Computed values

r2SCAN meta-GGA gives the monoclinic SrSeO3(001) surface (P21/m) (O-terminated, with Se beneath, from the bulk band edges) a valence band maximum below the vacuum level of 5.82 eV.

r2SCAN meta-GGA predicts that the (10-11) surface of rhombohedral Ni3Se2 (R32) (ending in NiSe over Ni) has a mean in-plane tensile surface stress of 1.2 N/m.

r2SCAN with HSE06 band edges gives Hg on Zn's site in HgZnS2 (Pmn21) (in the growth that favours it most) a defect formation enthalpy with the Fermi energy at midgap of 0.09 eV.

r2SCAN+rVV10 gives SbSeI (P21/m) an energy above the hull (EAH) of 32 meV/atom, a crystal binding energy relative to isolated atoms of 2.65 eV per atom, a D_calc of 5.26 g/cc and a SOC-corrected formation energy of -0.321 eV per atom. In experiments on SbSeI (Pnma), the density is 5.88 g/cm³ (298 K, X-ray) and the formation enthalpy is -22.3 kcal/mol (vapour pressure measurement).

r2SCAN meta-GGA gives the (101) surface of Pd5AgP (P4/mmm) (ending in half a plane of Pd over Pd and Pd) a γ_surf of 1.43 J m-2.

r2SCAN meta-GGA gives a substitutionally disordered alloy of ZnSn0.125Si0.875P2 (I-42d) a heat of mixing of 8.2 meV/atom, a mixing enthalpy interaction parameter of 0.301 eV per shared site, a D_calc of 3.58 g/cc and a volume in excess of the Vegard's law prediction of 0.0 %.

HSE06 hybrid DFT gives a Si–vacancy defect pair (Si_Ga–V_Zn) in monoclinic InGaZnO4 (P2/m) (compositionally ordered alloy) (remark: shallow levels aren't counted) a lowest stable charge state q_min of -1 e.

r2SCAN with HSE06 band edges gives a vacancy on the Sc sublattice (V_Sc) in orthorhombic BaCuScS3 (Cmcm) (under the most favorable growth conditions for the defect) a defect formation enthalpy with the Fermi energy at midgap of 1.12 eV.